1. Bi4Sb4Te11Se (space group Pm): PBE+D3(BJ) energy relative to the composition-weighted average of BiSbTe3 and BiSbSe3 in their C2/m forms 6.810 meV per atom
2. Bi4Sb4Te5Se7 (space group P2/m): DFT-LDA (remark: doubtful: it includes the strain energy of another functional's geometry) energy relative to the composition-weighted average of BiSbTe3 and BiSbSe3 in their C2/m forms -4.214 meV per atom